Computed values

formula; symmetry; case; method; remark; result
α-quartz SiO2; P3221; B on Si's site next to interstitial Na, charge -1, spin 1/2, about C1 symmetry, nucleus: O with 2 Si at 1.60 to 1.66 Å, 1.66 Å from the atom with the most spin; HSE06; this charge is never the stable one; "isotropic ¹⁷O hyperfine constant A_iso -57.3 MHz; anisotropic ¹⁷O hyperfine coupling constant b (A∥ = a + 2b) -2.53 MHz; ¹⁷O CQ -5.71 MHz; asymmetry parameter of the electric-field-gradient (EFG) tensor 0.20; local spin population from Voronoi analysis 0.026 electrons; s-orbital spin population in the atom's PAW sphere 0.006 electrons"
argutite (GeO₂); -; Fe_Ge defect, charge-state-specific ground-state geometry; HSE06; not checked against measurements; "(0/+) defect level above the top of the valence band 0.19 eV; linear pressure coefficient of ε(+1/0) − E_VBM -8 meV/GPa; pressure coefficient of EC − ε(+1/0) 61 meV/GPa"
zinc-blende InP; -; V_P-Sn_In complex, charge +1, spin 1/2, about Cs symmetry, nucleus: P with 3 In at 2.57 Å and 1 Sn at 2.61 Å, 4.83 Å from the atom with the most spin; HSE06; this charge is never the stable one; "local spin population from Voronoi analysis 0.029 electrons; s-orbital spin population in the atom's PAW sphere 0.004 electrons; Np↑ − Np↓ in the atom's PAW sphere 0.013 electrons"
EtSH adsorbed on bare α-Al2O3(1-102); -; coverage 0.82 per nm², intact; ωB97M-V//r2SCAN+rVV10; "not checked against measurements; at best metastable, as a reacted form is lower in r2SCAN+rVV10"; E_ads (negative for stable adsorption) -1.26 eV
4H-SiC (P63mc) with V on 2.78% of the Si sites (1.3×10²¹ cm⁻³); -; periodic array of neutral dopants, site beside 4 C (quasi-cubic), at the undoped r2SCAN lattice, site symmetry m, no spin-orbit coupling; HSE06 on r2SCAN geometries; "not checked against measurements; another form is close in energy, and other methods may prefer it"; "calculated average energy above EV of the second-lowest majority-spin defect band in the gap 2.86 eV; calculated bottom of the second majority-spin impurity band from the bottom of the gap, above the valence-band edge 2.75 eV; calculated maximum energy of the second-lowest majority-spin in-gap impurity band above the VBM 2.94 eV; fractional occupancy of the second-lowest impurity band in the band gap, majority spin 0.0 %; share on V of the second-lowest majority-spin impurity band in the gap 74 %; proportion of the second-lowest in-gap impurity band localised on the neighbours of V (majority spin) 4 %"
Mo; Im-3m, #229; randomly distributed substitutional Br on Mo sites, 3.0 defects per 100 lattice sites; r2SCAN on PBEsol geometries; -; "approximate relative contribution of molybdenum to the PDOS at EF 99 %; approximate relative contribution of bromine to the PDOS at EF 1 %"
single O atom on free-standing single-layer 1H-MoS₂ with a monovacancy in the upper S plane; -; -; r2SCAN+rVV10; "r2SCAN+rVV10 missed the one such barrier measured; bonds of the sheet break open; the guest pulls one of the sheet's atoms from its place"; "saddle-point energy for passage through the sheet relative to the isolated atom -0.73 eV; transition-state energy for crossing the sheet vs. ½ O₂ 2.07 eV; saddle-point energy for passage through the sheet, relative to the pristine-sheet adatom 2.65 eV"
Rh; Fm-3m, #225; cleavage along a (111) plane doped with Sn at Rh sites, Sn areal density 4.0 nm⁻², i.e. 1 per 4 in-plane primitive cells, uncharged cell, interlayer spacing 2.19 Å at the cut; PBEsol on rescaled r2SCAN geometries; not checked against measurements; ideal work of separation to form two relaxed surfaces 4.04 J m⁻²
splitting of SiF₄* into SiF₃* and F* on Si-terminated RhSi(011) in the MnP structure type, indexed with b < a < c, precovered by 15.2 Si per square nanometre; -; periodic surface cell of 1.58 square nanometres; harmonic transition-state theory on rev-vdW-DF2; this method missed its lab check on clean surfaces' barriers; "log10 of the forward rate constant in s⁻¹ at 200 °C 3.4; log10 of the forward rate constant in s⁻¹ at 300 °C 4.9; log10 of the forward rate constant in s⁻¹ at 400 °C 5.9; common logarithm of the rate constant of the back reaction in s⁻¹ per site, at 300 °C and unit coverages -1.1; log10 of the reactive sticking coefficient at 300 °C -8.1"
the aqueous equilibrium [Hf(OH)4(H2O)2] + C6H9N3O2 ⇌ [Hf(C6H8N3O2)(OH)3(H2O)] + 2 H2O; -; ligand, in any protonation state: L-histidinate; ωB97M-V/SMD//B3LYP-D4 with no outer waters; not checked against measurements, and ωB97M-V/SMD's mean absolute error on binding constants is 9.3 log units; "log K value for the reaction at 25 °C 7.7; standard molar Gibbs energy of reaction at 25 °C -44.0 kJ/mol"
beta-Ga2O3; C2/m; Ca on Ga's site next to Cl on O's site, in its lowest form at each charge; HSE06; not checked against measurements; "(0/+) defect level above the top of the valence band 0.49 eV; linear pressure coefficient of ε(+1/0) − E_VBM -9 meV/GPa; pressure coefficient of EC − ε(+1/0) 56 meV/GPa"
interstitial W in organosilicate glass (SiCOH) where methyl groups number one-third of the Si atoms; -; mean of per-cell minimum-energy sites; r2SCAN+rVV10 on r2SCAN geometries; "not checked against measurements; the glass is a bond-switching model"; "(+/2+) defect level above the top of the valence band 1.74 eV; (0/+) defect level above the top of the valence band 2.67 eV"
RuCl₂(CO)₃(ads) → RuCl₂(CO)₂(ads) + CO(ads) on RuAl(100) (Al termination, Cl precoverage 3.7 nm⁻²); -; periodic surface cell of 1.07 square nanometres; rev-vdW-DF2; "this method missed its lab check on clean surfaces' barriers; the search may have missed a lower arrangement of the layer"; "forward barrier Ea,fwd, referenced to the adsorbed reactant 1.02 eV; transition-state energy relative to the gas-phase reactant -3.09 eV; change in transition-state energy from the clean surface, with both energies relative to the gas 0.65 eV"
zinc-blende CdTe; F-43m; As on Te's site next to interstitial H, in its lowest form at each charge; HSE06; not checked against measurements; "minimum principal component of the elastic dipole tensor for q = 0 (positive = expansive) 0.2 eV; second-largest principal component of the elastic dipole tensor for charge state 0 (positive if the defect expands the lattice) 0.2 eV; largest principal value of the elastic dipole tensor in charge state 0 (positive for lattice expansion) 1.1 eV"
wurtzite GaN; P6₃mc, #186; Sc_Ga-B_Ga complex, Cs geometry, charge q = 0; RPBE at r2SCAN's lattice; -; interatomic distance d_B–N from the defect B, averaged over 3 adjacent N atoms 1.628 Å
β-Si₃N₄(0001) surface with 6.0 NH₂/nm² and 6.0 NH/nm²; -; "reaction N-AlEt2* + NH3 + NH3 → N-AlEt(NH2)* + C2H6 + NH3 (co-reactant's ligand exchange; following N-H* + AlEt3 → N-AlEt2* + C2H6; the grafted Al is bonded to one N and two NH2 of the surface), computational cell spanning 1.50 nm^2"; RPBE//r2SCAN+rVV10; "not checked against measurements; includes a rearrangement of the surface; other bonds change too"; pre-reaction co-adsorption energy of both molecules, negative if bound -1.00 eV